- Sc5AgSe6S2 (R3m): DFT-HSE06 alloy formation enthalpy from the F-43m parent compounds Sc5AgS8 and Sc5AgSe8 3.746 meV per atom
- NpO2 (Fm-3m), (111) surface, 12.3 Å film: DFT-PBEsol (remark: doubtful) work function 3.74 eV